Formula	Symmetry	Theory	Result	expt.
Zr2Br3Cl	P21/m	HSE	calculated minimum direct energy gap 1.03 eV	-
ThSiO4	I41/amd	r2SCAN0	calculated minimum direct energy gap 8.31 eV; crystal density 6.74 g cm⁻³; E_compound − E_competing phases -26 meV/atom	density 6.7 g/cm³ (tetragonal, 298 K)
Sr5La2Mn2O10	R-3m	r2SCAN+U	calculated minimum direct energy gap 1.73 eV	-
tetragonal Ta2NaO4Cl3	I4/mmm, tetragonal	HSE	calculated minimum direct energy gap 4.63 eV	-